Simulation summary

1. a 5-atom Mg cluster on graphene, lowest heaped or upright form: r²SCAN+rVV10 shortest intracluster Mg–Mg distance 2.92 Å, shortest distance to a surface C atom 2.54 Å, q<sub>B</sub>(cluster) 1.08 e, total Hirshfeld spin moment of the cluster 0.8 μB, adhesion energy of the cluster to the support, without cluster relaxation energy (positive = attractive) 1.07 eV